gas-phase reaction Ru(iPr-amd)2 + H2O → Ru(OH)(iPr-amd) + HiPr-amd, iPr-amd: N,N'-diisopropylacetamidinato / PBE0-D3(BJ) (remark: not checked against measurements; the saddle lies below the separated products; the barrier from the reactants' complex may be much higher) / one-step activation enthalpy at 298 K relative to the separated reactants: -6.3 kJ/mol / activation entropy at 298 K and 1 bar for a single step, relative to separated reactants: -155 J/(mol K)
gas-phase reaction SbI3 + H2O → SbI2(OH) + HI / CCSD(T)//PBE0-D3(BJ) (remark: not checked against measurements; the barrier from the reactants' complex may be much higher) / one-step activation enthalpy at 298 K relative to the separated reactants: 68.2 kJ/mol
gas-phase reaction AlH2F → AlH + HF / PBE0-D3(BJ) (remark: not checked against measurements) / Δ‡H at 298 K (one step): 315.6 kJ/mol / entropy change from reactants to transition state at 298 K and 1 bar, one step: 10 J/(mol K)
gas-phase reaction Nb(OEt)5 + H2 → NbH(OEt)4 + EtOH / ωB97M-V//PBE0-D3(BJ) (remark: not checked against measurements; the saddle lies below the separated products) / one-step activation enthalpy at 298 K relative to the separated reactants: 110.1 kJ/mol / G_TS − ΣG(separated reactants) at 298 K and 1 bar, one step: 148 kJ/mol / G_TS − ΣG(separated reactants) at 500 K and 1 bar, one step: 175 kJ/mol / G_TS − ΣG(separated reactants) at 700 K and 1 bar, one step: 203 kJ/mol
gas-phase reaction TiCp2(OiPr)2 → TiCp2H(OiPr) + Me2CO / r2SCAN-D4//PBE0-D3(BJ) (remark: not checked against measurements) / Δ‡H at 298 K (one step): 188.3 kJ/mol
gas-phase reaction MoO(OiPr)4 → Mo(O)H(OiPr)3 + Me2CO / ωB97M-V (remark: not checked against measurements) / Δ‡H at 298 K (one step): 160.7 kJ/mol / Gibbs activation energy of the one-step reaction at 298 K and 1 bar: 162 kJ/mol / Gibbs activation energy of the one-step reaction at 500 K and 1 bar: 161 kJ/mol / Gibbs activation energy of the one-step reaction at 700 K and 1 bar: 160 kJ/mol / entropy change from reactants to transition state at 298 K and 1 bar, one step: -3 J/(mol K)
gas-phase reaction Al(N(CH3)2)2(acac) → Al(CH3C(O)CHC(CH2)O)(N(CH3)2) + HN(CH3)2, acac: acetylacetonate / rev-vdW-DF2//PBE0-D3(BJ) (remark: the same calculation in ωB97M-V missed its lab check on main-group barriers; the saddle lies below the separated products) / one-step enthalpy of activation, 298 K: 104.8 kJ/mol
the gas-phase reaction CH3CH(CH3)CHC(CH3)CH3 → Hdmpd + H2, Hdmpd: 2,4-dimethyl-1,3-pentadiene / rev-vdW-DF2//PBE0-D3(BJ) (remark: the same calculation in ωB97M-V missed its lab check on main-group barriers) / one-step enthalpy of activation, 298 K: 224.5 kJ/mol
gas-phase reaction AlH3 + H2O → AlH2(OH) + H2 / ωB97M-V//PBE0-D3(BJ) (remark: not checked against measurements; the reactants first form a complex; the barrier from the reactants' complex may be much higher) / one-step activation enthalpy at 298 K relative to the separated reactants: -22.5 kJ/mol / G_TS − ΣG(separated reactants) at 298 K and 1 bar, one step: 16 kJ/mol / G_TS − ΣG(separated reactants) at 500 K and 1 bar, one step: 43 kJ/mol / G_TS − ΣG(separated reactants) at 700 K and 1 bar, one step: 69 kJ/mol
gas-phase oxygen transfer Rh(acac)(CO) + N2O → RhO(acac)(CO) + N2, acac: acetylacetonate / PW6B95-D3(BJ)//ωB97X-D3(BJ) (remark: the same calculation in ωB97M-V missed its lab check on activation energies; part of the path wasn't followed, so the barrier may be higher) / Δ‡H at 298 K (triplet PES, referenced to separated reactants): 103.3 kJ/mol
gas-phase reaction Te(NiPr2)2 → TeH(NiPr2) + iPrN=CMe2 / ωB97M(2)//PBE0-D3(BJ) (remark: not checked against measurements) / Δ‡H at 298 K (one step): 187.9 kJ/mol
gas-phase reaction SiH2(NEt2)2 + NH3 → SiH2(NH2)(NEt2) + HNEt2 / ωB97M(2)//PBE0-D3(BJ) (remark: not checked against measurements; the barrier from the reactants' complex may be much higher) / one-step activation enthalpy at 298 K relative to the separated reactants: 115.2 kJ/mol
the gas-phase reaction Ga(OiPr) → Ga(OH) + propene / r2SCAN-D4//PBE0-D3(BJ) (remark: not checked against measurements) / Δ‡H at 298 K (one step): 242.2 kJ/mol
gas-phase reaction LaEt3 + NH3 → LaEt2(NH2) + C2H6 / ωB97M(2)//PBE0-D3(BJ) (remark: not checked against measurements; the reactants first form a complex; the barrier from the reactants' complex may be much higher) / one-step activation enthalpy at 298 K relative to the separated reactants: -25.8 kJ/mol
gas-phase reaction SiBr2I2 → SiBr2 + I2 / rev-vdW-DF2//PBE0-D3(BJ) (remark: the same calculation in ωB97M-V missed its lab check on main-group barriers) / one-step enthalpy of activation, 298 K: 250.3 kJ/mol
the gas-phase reaction Sc(Me-amd)3 → Sc(CH3NC(CH3)NCH2)(Me-amd) + HMe-amd, HMe-amd: N,N'-dimethylacetamidine, Me-amd: N,N'-dimethylacetamidinate / ωB97M(2)//PBE0-D3(BJ) (remark: the same calculation in ωB97M-V missed its lab check on main-group barriers; the saddle lies below the separated products; a bond opens before this saddle, over an unknown barrier) / one-step enthalpy of activation, 298 K: 212.9 kJ/mol